{"formula": "AlSeF7", "sg": "P-1, triclinic", "xc": "r2SCAN+rVV10", "magnetization M [μB per atom]": 0.00}
{"formula": "YPd5Tl2", "sg": "I4/mmm", "xc": "r²SCAN", "magnetization M [μB per atom]": 0.00}
{"formula": "KNb2O4", "sg": "Pmmn, orthorhombic", "xc": "GGA-PBEsol", "magnetization M [μB per atom]": 0.00}
{"formula": "Ni10Zn8PbTe2", "sg": "I4/mmm, tetragonal", "xc": "r²SCAN", "magnetization M [μB per atom]": 0.00}
{"formula": "NbIn32Sn16Te15", "sg": "P-4", "xc": "r2SCAN+rVV10", "magnetization M [μB per atom]": 0.00}
{"formula": "VO2(IO3)", "sg": "P2, monoclinic", "xc": "r2SCAN+D4", "magnetization M [μB per atom]": 0.00}
{"formula": "Ti2Mo3N6", "sg": "P63/mcm, hexagonal", "xc": "r²SCAN", "remark": "the magnetic order is undecided", "magnetization M [μB per atom]": 0.07}
{"formula": "K4BaTeBr4", "sg": "I4/m, tetragonal", "xc": "HSE", "magnetization M [μB per atom]": 0.00}